Calculated properties

orthorhombic Ta2O5 (space group Cmmm), +2% biaxial strain in the (100) plane by GGA-PBE (remark: doubtful) -> electron band mass 0.59 m0